Q: What does HSE06 on r2SCAN geometries give for Zn-site-doped ZnO (P63mc, [Ge]/([Ge]+[Zn]) = 6.25%, N_Ge = 2.6×10²¹ cm⁻³) (periodic array of neutral dopants, at the undoped r2SCAN lattice, no spin-orbit coupling) (remark: not checked against measurements)?
A: The calculated band gap of the undoped host is 2.514 eV and the calculated gap between the doped cell's filled and empty bands (at the sampled k-points) is 1.885 eV.

Task: estimate the HSE06 on r2SCAN geometries result for InGaZnO4 (R3m) with Sb on 11.1% of the Ga sites (1.4×10²¹ cm⁻³) (crystal with Ga and Zn in separate layers, periodic array of neutral dopants, at the undoped r2SCAN lattice, no spin-orbit coupling) (remark: not checked against measurements).
Answer: calculated band gap of the undoped host 2.995 eV and calculated gap between the doped cell's filled and empty bands (at the sampled k-points) 1.478 eV

Q: What does r2SCAN give for Ga-site-doped GaN (P63mc, [Cd]/([Cd]+[Ga]) = 6.25%, N_Cd = 2.7×10²¹ cm⁻³) (periodic array of neutral dopants, at the undoped r2SCAN lattice, no spin-orbit coupling) (remark: not checked against measurements)?
A: The calculated band gap of the undoped host is 2.327 eV.

Task: estimate the LAK on r2SCAN geometries result for InGaZnO4 (R3m) with W on 11.1% of the In sites (1.4×10²¹ cm⁻³) (crystal with Ga and Zn in separate layers, periodic array of neutral dopants, at the undoped r2SCAN lattice, site symmetry m, no spin-orbit coupling) (remark: not checked against measurements).
Answer: calculated band gap of the undoped host 1.981 eV

Task: estimate the HSE06 on r2SCAN geometries result for boron-doped Si3Ge (P-4m2) with [B_Si] = 1.5×10²¹ cm⁻³ (4.17% of that sublattice) (ordered alloy, periodic array of neutral dopants, site beside 4 Si, at the undoped r2SCAN lattice, site symmetry -42m, no spin-orbit coupling) (remark: not checked against measurements).
Answer: calculated band gap of the undoped host 0.905 eV

Task: estimate the HSE06 on r2SCAN geometries result for R3m-phase InGaZnO4 doped on the Zn site at Sb/(Sb + Zn) = 25 at.% (3.1×10²¹ Sb atoms/cm³) (crystal with Ga and Zn in separate layers, periodic array of neutral dopants, at the undoped r2SCAN lattice, site symmetry m, no spin-orbit coupling) (remark: not checked against measurements).
Answer: calculated band gap of the undoped host 2.996 eV

Q: What does r2SCAN give for Sn-doped SiGe (F-43m, 3.7×10²⁰ cm⁻³, 1.56% of Ge sites substituted) (ordered alloy, periodic array of neutral dopants, at the undoped r2SCAN lattice, no spin-orbit coupling) (remark: not checked against measurements)?
A: The calculated band gap of the undoped host is 0.774 eV and the calculated gap between the doped cell's filled and empty bands (at the sampled k-points) is 0.762 eV.

Task: estimate the LAK on r2SCAN geometries result for β-Ga2O3 (C2/m) with H on 2.78% of the O sites (1.6×10²¹ cm⁻³) (periodic array of neutral dopants, site beside 3 Ga (1 of them tetrahedral), at the undoped r2SCAN lattice, site symmetry m, no spin-orbit coupling) (remark: not checked against measurements).
Answer: calculated band gap of the undoped host 3.243 eV

Q: What does TASK on r2SCAN+rVV10 geometries give for hexagonal 2H-MoSe2 (P63/mmc) with Se sites 2.08% occupied by P (6.7×10²⁰ dopants/cm³) (bulk layered crystal, periodic array of neutral dopants, at the undoped r2SCAN+rVV10 lattice, no spin-orbit coupling) (remark: not checked against measurements)?
A: The calculated band gap of the undoped host is 1.223 eV.

Q: What does HSE06 on r2SCAN geometries give for InGaZnO4 (R3m) with Ti on 25% of the Zn sites (3.1×10²¹ cm⁻³) (crystal with Ga and Zn in separate layers, periodic array of neutral dopants, at the undoped r2SCAN lattice, no spin-orbit coupling) (remark: not checked against measurements)?
A: The calculated band gap of the undoped host is 2.996 eV.

Q: What does LAK on r2SCAN geometries give for SnO2 (P42/mnm) with Zr on 4.17% of the Sn sites (1.1×10²¹ cm⁻³) (periodic array of neutral dopants, at the undoped r2SCAN lattice, no spin-orbit coupling) (remark: not checked against measurements)?
A: The calculated band gap of the undoped host is 2.197 eV and the calculated gap between the doped cell's filled and empty bands (at the sampled k-points) is 2.378 eV.

Q: What does r2SCAN give for Zn-site-doped ZnO (P63mc, [Y]/([Y]+[Zn]) = 2.78%, N_Y = 1.2×10²¹ cm⁻³) (periodic array of neutral dopants, at the undoped r2SCAN lattice, no spin-orbit coupling) (remark: not checked against measurements)?
A: The calculated band gap of the undoped host is 1.232 eV.

Q: What does r2SCAN give for Si-doped InAs (F-43m, 5.6×10²⁰ cm⁻³, 3.12% of As sites substituted) (periodic array of neutral dopants, at the undoped r2SCAN+rVV10 lattice, no spin-orbit coupling) (remark: not checked against measurements)?
A: The calculated band gap of the undoped host is 0.128 eV.

Task: estimate the HSE06 on r2SCAN geometries result for R3m-phase InGaZnO4 doped on the In site at Sb/(Sb + In) = 11.1 at.% (1.4×10²¹ Sb atoms/cm³) (crystal with Ga and Zn in separate layers, periodic array of neutral dopants, at the undoped r2SCAN lattice, no spin-orbit coupling) (remark: not checked against measurements).
Answer: calculated band gap of the undoped host 2.995 eV and calculated gap between the doped cell's filled and empty bands (at the sampled k-points) 1.508 eV

Q: What does TASK on r2SCAN geometries give for R3m-phase InGaZnO4 doped on the Zn site at Hf/(Hf + Zn) = 11.1 at.% (1.4×10²¹ Hf atoms/cm³) (crystal with Ga and Zn in separate layers, periodic array of neutral dopants, at the undoped r2SCAN lattice, no spin-orbit coupling) (remark: not checked against measurements)?
A: The calculated band gap of the undoped host is 2.671 eV.

Task: estimate the r2SCAN result for Cl-doped SnO2 (P42/mnm, 2.08% of O sites substituted, 1.1×10²¹ cm⁻³) (periodic array of neutral dopants, at the undoped r2SCAN lattice, site symmetry mm2, no spin-orbit coupling) (remark: not checked against measurements).
Answer: calculated band gap of the undoped host 1.787 eV